First-principles data

Q: What does r2SCAN meta-GGA give for Mo3InTe3 (P63/m, #176)?
A: The volumetric mass density is 7.10 g/cm3, the decomposition energy (negative if stable) is -4 meV atom⁻¹ and the cohesive energy per atom is 4.02 eV atom⁻¹.

Task: estimate the r²SCAN+U+rVV10 result for MoNaCl6 (P-1, #2).
Answer: volumetric mass density 2.80 g/cm3 and decomposition energy (negative if stable) 32 meV atom⁻¹

Q: What does r2SCAN meta-GGA give for Ni5Sr3Li2N4 (Immm, #71)?
A: The volumetric mass density is 4.54 g/cm3, the decomposition energy (negative if stable) is 7 meV atom⁻¹, the cohesive energy per atom is 4.17 eV atom⁻¹ and the DOS(E_F) is 0.46 per eV per atom.

Task: estimate the r2SCAN meta-GGA result for Sn6NiMn2 (I4/m, #87).
Answer: volumetric mass density 8.05 g/cm3, decomposition energy (negative if stable) 89 meV atom⁻¹, cohesive energy per atom 3.40 eV atom⁻¹ and DOS(E_F) 0.49 per eV per atom

Task: estimate the r2SCAN meta-GGA result for Be2Os (Fd-3m, #227).
Answer: volumetric mass density 12.06 g/cm3, decomposition energy (negative if stable) 38 meV atom⁻¹, cohesive energy per atom 5.53 eV atom⁻¹ and DOS(E_F) 0.47 per eV per atom

Q: What does r2SCAN meta-GGA give for CaBeC (P4/nmm)?
A: The volumetric mass density is 2.34 g/cm3, the cohesive energy per atom is 4.61 eV atom⁻¹ and the DOS(E_F) is 0.26 per eV per atom.

Task: estimate the r2SCAN meta-GGA result for EuNi4Cu (P-6m2).
Answer: volumetric mass density 8.97 g/cm3, decomposition energy (negative if stable) 2 meV atom⁻¹, cohesive energy per atom 4.24 eV atom⁻¹ and DOS(E_F) 1.20 per eV per atom

Task: estimate the r2SCAN meta-GGA result for Ga8CeRb (Cmmm, #65).
Answer: volumetric mass density 6.18 g/cm3, decomposition energy (negative if stable) 14 meV atom⁻¹ and cohesive energy per atom 3.08 eV atom⁻¹